Within r²SCAN+rVV10, the Mo$_5$Ru(02$\bar{2}$1) surface [P$\bar{3}$m1] is found to have a vacuum work function of 3.94 eV.